BaSr4O5 (R3m)
functional: r²SCAN
bulk modulus: 89 GPa

ZnMgSiO₄ (Pnma, No. 62)
functional: r²SCAN
volume: 10.4 Å³/atom

CuMgZnAlS4 (I-4)
functional: r²SCAN
bulk modulus: 77 GPa

Al₅Ti₆Ca₇ (P4̄m2, No. 115)
functional: r²SCAN
remark: the magnetic order is undecided
net magnetic moment: 0.01 μB/atom

BeCu₆Er₆Si₅ (P31m, No. 157)
functional: r²SCAN
mean energy of a set of vacancies: 2.06 eV

Nb₉Se₁₆ (P3̄m1, No. 164)
functional: vdW-DF-cx
formation energy: -0.91 eV/atom

V₇SrBa₁₆I₄₈ (P1̄, No. 2), (001) surface
functional: r²SCAN+U+rVV10
surface energy: 0.41 J/m2

Pd3Cu (P-3m1)
functional: r²SCAN
bulk modulus: 178 GPa

enargite-type Cu₃PS₄
functional: r²SCAN
net magnetic moment: 0.00 μB/atom

HgMoO4 (C2/c)
functional: r²SCAN+U
net magnetic moment: 0.00 μB/atom

Pd₁₈P₂₃S₁₃ (P1, No. 1)
functional: r²SCAN
density: 5.16 g/cm³
energy above competing phases: 38 meV/atom
cohesive energy: 3.99 eV/atom
states at Fermi level: 0.15 per eV per atom

ordered Cs₀.₅Li₀.₅CuSi₂O₆ (C2/m, No. 12)
functional: r²SCAN+U
formation energy: -2.37 eV/atom